MnNbF$_6$ (manganese niobium fluoride) (P$\bar{1}$, no. 2)
functional: r2SCAN+U
magnetic moment per atom: 0.00 μB/atom

La$_2$Co$_3$PdAs$_4$ (lanthanum cobalt palladium arsenide) (P$\bar{4}$m2, no. 115)
functional: DFT-r2SCAN
magnetic moment per atom: 0.00 μB/atom

La$_2$MnScSe$_5$ (lanthanum manganese scandium selenide) (Cmc2$_1$, no. 36)
functional: DFT-r2SCAN
magnetic moment per atom: 0.00 μB/atom

Co$_3$Ir intermetallic (Cmmm, no. 65)
functional: DFT-r2SCAN
magnetic moment per atom: 1.66 μB/atom

Ag3RuBr6Cl2 (C2/m)
functional: r2SCAN+rVV10
magnetic moment per atom: 0.00 μB/atom

Na$_3$ScF$_7$ (sodium scandium fluoride) (Cm, no. 8)
functional: DFT-r2SCAN
magnetic moment per atom: 0.09 μB/atom

C$_9$H$_{11}$CuNO$_3$ (P$\bar{1}$, no. 2)
functional: r2SCAN+rVV10
magnetic moment per atom: 0.00 μB/atom

Ba6PdSb2N (P21/c)
functional: r2SCAN+rVV10
magnetic moment per atom: 0.10 μB/atom

KGdZnSe3 (Cmcm)
functional: r2SCAN+rVV10
magnetic moment per atom: 0.00 μB/atom

SrLaMnWO6 (I-4)
functional: r2SCAN+U
magnetic moment per atom: 0.00 μB/atom

CaCo$_4$In$_6$ intermetallic (I$\bar{4}$2m, no. 121)
functional: DFT-r2SCAN
magnetic moment per atom: 0.00 μB/atom

CaCo$_3$Rh$_4$O$_{12}$ (calcium cobalt rhodium oxide) (Im$\bar{3}$, no. 204)
functional: r2SCAN+U
magnetic moment per atom: 0.00 μB/atom

Co4PdIn5 (P4/mmm)
functional: DFT-r2SCAN
magnetic moment per atom: 0.00 μB/atom

Ni$_3$IrSe$_8$ (nickel iridium selenide) (P$\bar{3}$m1, no. 164)
functional: r2SCAN+rVV10
magnetic moment per atom: 0.00 μB/atom

ZrCo$_2$Zn intermetallic (P4/mmm, no. 123)
functional: DFT-r2SCAN
magnetic moment per atom: 0.00 μB/atom

KCu3O(SO4)2Cl (Pnma)
functional: r2SCAN+U
magnetic moment per atom: 0.00 μB/atom